alpha-boron in R-3m, #166, mobile holes (h⁺) / r2SCAN + SOC / largest ratio of power factor to scattering time at 300 K 4.3 ×10¹⁰ W/(m K² s) / largest ratio of power factor to scattering time at 600 K 14 ×10¹⁰ W/(m K² s) / largest ratio of power factor to scattering time at 900 K 28 ×10¹⁰ W/(m K² s)